Simulation summary

GeSi4C4Sn (Cm) by GFN1-xTB (tight binding) => DOS within ~0.4 eV of E_F 0.092 states/eV per atom
Fe3O4 (iron(II,III) oxide) (F-43m), aluminum atom occupying an iron lattice site (AlFe) (site 1 of 3), 1 of 12 replaced by PBE => DOS within ~0.4 eV of E_F 0.554 states/eV per atom, spin polarisation in the vicinity of the Fermi level -59.05 %, total magnetic moment per cell 30.9 μ_B, highest spin moment of any atom 3.945 μ_B
NbMo3S7Se (P3m1), neutral vacancy on the molybdenum sublattice (VMo) (site 1 of 3), 36-atom host supercell by GFN1-xTB (tight binding) (remark: doubtful: it relaxed to a cell whose proportions differ from the given one's by over 8%) => DOS within ~0.4 eV of E_F 0.436 states/eV per atom
CuPt-ordered Ga2AsSb (R3m) by MS2 (remark: doubtful) => DOS within ~0.4 eV of E_F 0.035 states/eV per atom